DFT results

## gaseous SiHClI, name: chloroiodosilyl radical
ωB97M-V//ωB97X-D3(BJ) results
Si 3p component of the MO hosting the attached electron after geometry relaxation of the anion: 40 %
Si 3s component of the MO hosting the attached electron after geometry relaxation of the anion: 22 %
I 5p component of the MO hosting the attached electron after geometry relaxation of the anion: 19 %
Cl 3p component of the MO hosting the attached electron after geometry relaxation of the anion: 10 %
H 1s component of the MO hosting the attached electron after geometry relaxation of the anion: 7 %
root-mean-square radius of the excess electron's orbital at the optimized anion geometry: 2.1 Å